Computed values

KPtO6I (space group P312); r²SCAN+D3(BJ)-ATM; formation energy from the elements: -0.84 eV atom⁻¹
Al8As3PSb4 (space group C2, No. 5); hybrid DFT (HSE06); formation energy from the elements: -0.45 eV atom⁻¹
Ti4GaAlN2 (space group P-6m2, No. 187); DFT (LDA) (remark: doubtful: it includes the strain energy of another functional's geometry); formation energy from the elements: -1.56 eV atom⁻¹
ruthenium monosulfide (space group P4/nmm, No. 129), 2D sheet, 1 layer; r²SCAN+D3(BJ); formation energy from the elements: -0.36 eV atom⁻¹
Fe4Pt2Pd2GaSi2Ge (space group I4mm, No. 107); SCAN+rVV10 (remark: doubtful: it includes the strain energy of another functional's geometry); formation energy from the elements: -0.40 eV atom⁻¹
In3GaTe3Se (space group Pm, No. 6); MACE-MPA-0+D3(BJ) (machine-learned potential); formation energy from the elements: -0.33 eV atom⁻¹
CoAg (space group P-3m1, No. 164); DFT-PBEsol; formation energy from the elements: 0.27 eV atom⁻¹
VMo2 (space group C2/m, No. 12); hybrid DFT (HSE06) (remark: doubtful: it includes the strain energy of another functional's geometry); formation energy from the elements: -0.13 eV atom⁻¹
Y4CSn2 (space group I4/mmm, No. 139); hybrid DFT (HSE06) (remark: doubtful: it includes the strain energy of another functional's geometry); formation energy from the elements: -0.85 eV atom⁻¹
MgZn5S2Se4 (space group Cm, No. 8); DFT-PBEsol; formation energy from the elements: -0.80 eV atom⁻¹
Ag2ZnGeS4 (space group Pmn21); DFT-PBEsol; formation energy from the elements: -0.39 eV atom⁻¹ [experiment: Ag2ZnGeS4 (phase not stated): formation enthalpy -448.9 kJ/mol (298.15 K, from equilibrium with GeS, Ge and ZnS, extrapolated from about 500 K, EMF of galvanic cells)]
Cu3Au3Ag2In6Sn2 (space group Fmm2, No. 42); SG4 (remark: doubtful: it includes the strain energy of another functional's geometry); formation energy from the elements: -0.08 eV atom⁻¹
AgBSe2 (space group I-42d); DFT-PBEsol; formation energy from the elements: -0.06 eV atom⁻¹
Au2SiTe4 (space group I-42m, No. 121); r²SCAN+SOC (remark: doubtful: it includes the strain energy of another functional's geometry); formation energy from the elements: -0.01 eV atom⁻¹
Sr2CoCuP2 (space group P-6m2, No. 187); hybrid DFT (HSE06) (remark: doubtful: it includes the strain energy of another functional's geometry); formation energy from the elements: -0.77 eV atom⁻¹
Ba2ZnBi2 (space group Cmc2_1, No. 36); DFT-PBEsol; formation energy from the elements: -0.73 eV atom⁻¹